Simulation summary

Task: estimate the transition-state theory on HSE06-D3(BJ)//r²SCAN+rVV10 result for the reaction HfI4 → HfI3* + I* (with one of the surface's OH pulled off it and onto the Hf in the product's settled form) on Cu2O(100) with 5.6 bridging OH/nm² (model of native copper oxide) (supercell area 1.43 nm², p_gas = 10 Pa) (remark: r2SCAN+rVV10 missed its lab check on sticking probabilities; a lower path may exist; includes a rearrangement of the surface; the saddle covers only part of the step).
Answer: log10 of the net rate per site in s⁻¹, ignoring competing reactions (150 °C) 4.0, log10 of the net rate per site in s⁻¹, ignoring competing reactions (250 °C) 3.9, log10 of the net rate per site in s⁻¹, ignoring competing reactions (350 °C) 3.9 and log10 of the net rate per site in s⁻¹, ignoring competing reactions (450 °C) 3.9

Task: estimate the LAK + defect scattering theory result for In replacing Si in NiSi in Pnma, no. 62 (remark: not checked against measurements).
Answer: residual resistivity in the dilute limit (averaged over directions) 3.60 μΩ cm per at.%

Task: estimate the optB88-vdW//rev-vdW-DF2 result for the reaction Sc(acac)* + H* → Sc* + Hacac* on Sc/Si-terminated ScSi(010) (axes c < a < b) (Hacac: acetylacetone (enol), acac: acetylacetonate) (remark: this method puts whole depositions too far uphill; the program warned about an electronic state).
Answer: reaction energy (each species adsorbed separately) 3.03 eV

Task: estimate the r²SCAN+rVV10 result for bulk wurtzite (P63mc) AlN (remark: not checked against measurements).
Answer: volume per cation 20.70 Å³

Task: estimate the hybrid DFT (HSE06) result for oxygen vacancy in a metal-insulator-metal structure with amorphous Al2O3 and Ru(0001) electrodes (2.1 angstrom from the electrode's outer atomic plane at interface no. 1, bonding partners 2 Al and 1 Ru, 10.5×10¹³ per square centimetre) (remark: one site in one model; run without spin).
Answer: number of Bader electrons that the electrode gains from the defect 1.16

Task: estimate the DFT (r2SCAN) result for the Ti_Mo-C_i pair in Mo in Im-3m, no. 229 (108-site supercell, pair separation 3.52 Å, 2 common host neighbors, C coordinated by 6 Mo).
Answer: change in the relaxation volume on pairing 0.1 Å³, largest displacement of a host atom 0.38 Å, Bader charge of Ti 1.21 e, shortest Ti-Mo distance 2.74 Å, displacement of Ti off the lattice site 0.02 Å and Bader charge of C -1.50 e

Q: What does transition-state theory on rev-vdW-DF2//r²SCAN+rVV10 (no better than guessing on published processes) give for the initial uptake of RuO4 after the inhibitor acetic acid (100 Pa; a layer with a one-molecule gap in each cell wherever it stays) on bare Ru(0001) as against amorphous SiO2 with 4.1 × 10¹⁴ OH/cm² (precursor gas at 10 Pa) (remark: this method missed its lab check on sticking probabilities; first steps on ideal surfaces, not a film's selectivity; one patch of a glass that a learned potential made; the slab has a lower form; this approach missed its lab check on selectivity; uptake on Ru(0001) is rough)?
A: The log10 of the uptake rate on Ru(0001) over that on SiO2 (150 °C) is 14.9.

Q: What does B2GP-PLYP-D3(BJ)//ωB97X-D3(BJ) give for the gas-phase dissociative electron attachment e⁻ + Bi(vinyl) → Bi + C2H3⁻ (remark: not checked against measurements)?
A: The thermochemical threshold energy at 0 K is 1.56 eV.

Task: estimate the r²SCAN+rVV10 result for Pca2₁ HfO2 with 3.12% Sr on cation sites, compensated by vacancies on 1.56% of O sites ((001) thin film, in-plane biaxial strain -1%, one Hf31SrO63 quasirandom supercell, homogeneous ferroelectric switching along the Pbcm path in which O²⁻ penetrates the cation planes) (remark: this method missed its lab check; real films switch at far lower fields).
Answer: intrinsic coercive field from the path's steepest slope (forward) 20.7 MV/cm and intrinsic coercive field from the path's steepest slope (backward) 19.7 MV/cm

Task: estimate the r²SCAN+rVV10 result for the reaction O-H* + HfCl4 → O-HfCl3* + HCl at a full inhibitor layer of 2,2,6,6-tetramethyl-3,5-heptanedione (enol) (bound by Hthd + OH* → C11H19O2* + H2O; 1.7 per nm²) on amorphous HfO2 surface bearing 6.7 OH groups per nm² (1.19 nm² of surface per supercell) (remark: a surface atom is drawn up, over an unknown barrier; an unconfirmed saddle; one patch of a glass that a learned potential made).
Answer: Bader charge of the reacting O atom at the transition state -1.26 e, Bader charge of the reacting H atom at the transition state 0.35 e, Bader charge of the reacting Hf atom at the transition state 2.45 e and Bader charge of the reacting Cl atom at the transition state -0.37 e

Q: What does RPBE//rev-vdW-DF2 give for the reaction MoO(OH)* → MoO* + OH* on Mo/Si-terminated tetragonal MoSi2(110) (remark: this method puts whole depositions too far uphill)?
A: The reaction energy (each species adsorbed separately) is 1.20 eV.

Q: What does transition-state theory on rev-vdW-DF2//r²SCAN+rVV10 give for the etch step (*O)2SiF2 + H2(g) → (*O)SiHF2 + *OH (H2 breaking the Si-O back bond) on hydroxylated α-quartz SiO2(0001) (9.7 geminal silanols/nm²) (simulation box with 1.44 nm² in-plane area) (remark: r2SCAN+rVV10 missed its lab check on barriers; a higher saddle may lie on the way; a lower path may exist)?
A: The log10 of the rate of crossing the barrier in s⁻¹ (from the gas at 1 Torr, per free site, 25 °C) is -36.7, the log10 of the rate of crossing the barrier in s⁻¹ (from the gas at 1 Torr, per free site, 250 °C) is -19.3 and the log10 of the rate of crossing the barrier in s⁻¹ (from the gas at 1 Torr, per free site, 600 °C) is -10.0.

Task: estimate the r²SCAN+rVV10 result for the reaction 2 As (top layer) → As2(g) + a dimer vacancy (desorption of a group V dimer) at the two atoms of one dimer (bare As and bare As) on clean arsenic-terminated silicon (001) surface, 2×1 (slab model with a 2.36 nm² lateral cell) (remark: not checked against measurements; for the first to leave a perfect terrace; its electronic state is in doubt; no saddle was found).
Answer: activation barrier 6.53 eV

Q: What does PBE0-D3(BJ)//ωB97X-D3(BJ) give for the InO⁺ (weakly bound adduct) + Br + 2e⁻ channel in electron-impact ionization of gas-phase InOBr (remark: not checked against measurements)?
A: The thermochemical threshold energy at 0 K is 11.56 eV.

Task: estimate the HSE06 on r²SCAN geometries result for an O atom (bonded to 2 Ga and 1 Zn; 3.15 Å from the defect) at an O vacancy (charge +2; the missing O was bonded to 1 In and 2 Ga; nearest metals Ga at 1.9 Å, Ga at 2.2 Å, In at 2.7 Å, Ga at 3.2 Å and Zn at 3.5 Å) in amorphous InGaZnO4 of low density (5.24 g/cm³) (remark: such values missed their lab check; a learned potential made the glass).
Answer: quadrupole coupling C_Q of ¹⁷O 4.17 MHz

Task: estimate the PBE0-D3(BJ) result for gaseous ZrMe4.
Answer: dipole moment 0.00 D, HOMO energy -7.39 eV, theoretical HOMO-LUMO gap 6.67 eV, zero-point energy 353.5 kJ/mol, standard entropy at 298 K 427 J/(mol K) and harmonic wavenumber of the strongest infrared band 543 cm-1

Task: estimate the B3LYP-D4/C-PCM with no outer waters result for the aqueous [Al(C6H5O)(H2O)5]²⁺ ion (octahedral, singlet, ligand bound by 1 phenolic O; ligand, in any protonation state: phenolate).
Answer: bond length from Al to the ligand's phenolic O 1.773 Å, shortest bond length from Al to water 1.930 Å and longest bond length from Al to water 1.951 Å

Q: What does DFT (r2SCAN) give for an O atom (bonded to 1 Ga and 2 Zn at 1.83 to 1.91 Å) in amorphous In-Ga-Zn oxide (In:Ga:Zn = 2:2:1) (defect-free, quenched sample 6) (remark: such values missed their lab check; a learned potential made the glass)?
A: The quadrupole coupling C_Q of ¹⁷O is 5.04 MHz and the field-gradient asymmetry η is 0.19.

Task: estimate the r²SCAN+rVV10 result for the reaction N-H* + Mo(NMe2)4 → N-Mo(NMe2)3* + HNMe2 (Mo(NMe2)4 = tetrakis(dimethylamido)molybdenum) on a-Si3N4 slab terminated by NH2 (4.3 nm⁻²) and NH (4.3 nm⁻²) (1.16 nm² of surface per supercell) (remark: one patch of a glass that a learned potential made; the slab has a lower form).
Answer: H-N distance at the transition state (a bond that the reaction forms) 1.24 Å, Mo-N distance at the transition state (a bond that the reaction forms) 2.47 Å, N-H distance at the transition state (a bond that the reaction breaks) 1.35 Å, Mo-N distance at the transition state (a bond that the reaction breaks) 2.14 Å, lower bound on the transition state's imaginary frequency 1003 cm-1 and zero-point correction to the transition-state energy (relative to the separated reactants) -0.04 eV

Q: What does BEEF-vdW on rescaled rev-vdW-DF2 geometries give for the Rh_Sc defect 0.2 Å beneath the Al/Sc-terminated (111) surface of Al3Sc (remark: the same calculation in rev-vdW-DF2 missed its lab check on pure metals)?
A: The substitution energy (Rh taken from solid Rh, Sc returned to solid Sc) is 0.04 eV and the segregation energy (from the like site 4.9 Å deep, negative if this site is favored) is -0.86 eV.

Task: estimate the r²SCAN-D4//ωB97X-D3(BJ) result for the EI fragmentation GeCl2(C2H4) + e⁻ → [C2H4]⁺ + GeCl2 + 2e⁻ (gas phase) (remark: not checked against measurements).
Answer: thermochemical threshold energy at 0 K 10.46 eV

Q: What does hybrid DFT (HSE06) give for a Si atom (bonded to 1 O at 1.61 Å and 2 Si at 2.30 to 2.31 Å; 0.0 Å from the defect's centre; 0.9 Å into the Si from the Si/SiO2 interface at the channel's lower face) at a Si dangling bond (backed by two Si and one O) (charge +1; 0.9 Å into the Si from the Si/SiO2 interface at the channel's lower face) in a stack of La-doped HfO2/SiO2 gate stack on Si(001) (remark: one small model of the interface)?
A: The intrinsic-atomic-orbital (IAO) charge of Si (ground state) is 0.85 e.

Q: What does B2GP-PLYP-D3(BJ)//ωB97X-D3(BJ) give for the gas-phase dissociative electron attachment e⁻ + SiCl3(OPh) → SiCl3⁻ + OPh (remark: not checked against measurements; spin-contaminated)?
A: The thermochemical threshold energy at 0 K is 1.53 eV.

Task: estimate the PBE0-D3(BJ)//ωB97X-D3(BJ) result for the gas-phase dissociative ionization e⁻ + BMe2(NHMe) → BMe2⁺ + NHMe + 2 e⁻ (remark: not checked against measurements).
Answer: thermochemical threshold energy at 0 K 11.48 eV

Q: What does PBE0-D3(BJ) give for the gas-phase reaction MgMeCl → MgCl + Me?
A: The Mg-C distance to the leaving ligand in the reactant is 2.066 Å, the total Wiberg-Mayer bond order to the leaving ligand is 0.57, the relaxed force constant of the bond that breaks is 169 N/m, the Bader charge on the leaving ligand in the reactant is -0.74 e and the electronic dissociation energy to unrelaxed fragments is 301 kJ/mol.

Task: estimate the RPBE on rescaled rev-vdW-DF2 geometries result for Ni_Si in PtSi(011) (Si termination, depth 1.9 Å) (lattice constants ordered b < a < c) (remark: the same calculation in rev-vdW-DF2 missed its lab check on pure metals; metastable, as a structure with a displaced host atom lies lower).
Answer: substitution energy (Ni taken from ferromagnetic solid Ni, Si returned to solid Si) 0.96 eV and segregation energy (from the like site 5.1 Å deep, negative if this site is favored) 0.05 eV

Task: estimate the harmonic transition-state theory on optB88-vdW//rev-vdW-DF2 result for the reaction Ti(N(CH3)2)2Cl2* + Al(CH3)3* → Ti(N(CH3)2)2Cl* + Al(CH3)3Cl* on Al-terminated Al3Ti(110) (remark: the same calculation in rev-vdW-DF2 missed its lab check on barriers; only an estimate, as no saddle converged).
Answer: log10 of the forward rate constant in s⁻¹ (200 °C, per site at unit coverages) 9.4, log10 of the forward rate constant in s⁻¹ (300 °C, per site at unit coverages) 10.6, log10 of the forward rate constant in s⁻¹ (400 °C, per site at unit coverages) 11.5 and log10 of the backward rate constant in s⁻¹ (300 °C, per site at unit coverages) 10.5

Task: estimate the r²SCAN-D4//ωB97X-D3(BJ) result for the gas-phase ion-pair dissociation e⁻ + BCl2(OSiH3) → BCl(OSiH3)⁺ + Cl⁻ + e⁻ (remark: not checked against measurements).
Answer: thermochemical threshold energy at 0 K 8.00 eV

Task: estimate the CCSD(T)//ωB97X-D3(BJ) result for the gas-phase ion-pair dissociation e⁻ + POCl3 → POCl2⁺ + Cl⁻ + e⁻ (remark: not checked against measurements).
Answer: thermochemical threshold energy at 0 K 8.99 eV

Q: What does DFT (r2SCAN) give for an O atom (of a hydroxyl; neighbours Ga at 1.93 Å (which has 4 O), Zn at 2.01 Å (5 O), In at 2.30 Å (6 O); H at 0.974 Å; 0.97 Å from the defect) at interstitial H (charge -1; as a hydroxyl; nearest metals Ga at 2.3 Å, Zn at 2.5 Å, In at 2.7 Å, In at 2.8 Å and Zn at 2.8 Å) in amorphous multicomponent oxide with In, Ga and Zn cations in a mole ratio of 2:1:1 (remark: such values missed their lab check; a learned potential made the glass; it may ionize in a larger cell; metals trap two of the electrons, and in HSE06 such forms are almost never as stable as charge +1; includes a lasting rearrangement of the glass)?
A: The quadrupole coupling C_Q of ¹⁷O is -6.18 MHz and the field-gradient asymmetry η is 0.54.

Q: What does ωB97M-V/C-PCM//B3LYP-D4 with no outer waters give for the aqueous equilibrium [Ni(H2O)6]²⁺ + H2P2O7²⁻ ⇌ [Ni(H2P2O7)(H2O)5] + H2O (ligand, in any protonation state: pyrophosphate) (remark: the same calculation in ωB97M-V/SMD missed its lab check)?
A: The log10 of the binding constant at 25 °C is 17.6.

Task: estimate the hybrid DFT (HSE06) result for Pca2_1 ZrO2:(Al,Gd) with 3.12% Al and 3.12% Gd on the cation sublattice and 1.56% charge-compensating V_O on the O sublattice (zero external stress, random alloy modelled by one Zr30AlGdO63 SQS) (remark: not checked against measurements).
Answer: Hill bulk modulus 192 GPa and Hill shear modulus 94 GPa